Calculations on solid Y(bipy)(hfac)3 (hypothetical molecular crystal isostructural with the Dy analogue, space group P21/c, 8 f.u. per primitive cell, ordered approximation to a disordered crystal) with rev-vdW-DF2 yield a mean Y-O bond length of 2.340 Å, a mean Y-N bond length of 2.503 Å, a shortest intermolecular F-H contact of 2.26 Å, a shortest intermolecular F-C contact of 2.98 Å, a shortest intermolecular F-F contact of 2.69 Å and a shortest intermolecular Y-C contact of 4.38 Å. With rev-vdW-DF2, we obtain for solid Y(C9H15O2)3(phen) (C9H15O2 has SMILES CC(C)C(=O)C=C([O-])C(C)C) (hypothetical molecular crystal isostructural with its dysprosium counterpart, space group P21/c, 4 formula units per primitive cell) a mean Y-O bond length of 2.313 Å, a mean Y-N bond length of 2.559 Å, a shortest intermolecular C-H contact of 2.62 Å, a shortest intermolecular H-H contact of 2.13 Å and a shortest intermolecular O-H contact of 2.43 Å.